First-principles data

RbBrCl in I4/mmm was studied in HSE06, where its computed electronic band gap equals 3.3 eV.

La6Cu8P8O3 in No. 21 was studied in r2SCAN, where its computed electronic band gap equals 0.0 eV.